* HT-TiPtGe(101) surface [Pnma]: DFT-r2SCAN surface energy 1.81 J/m2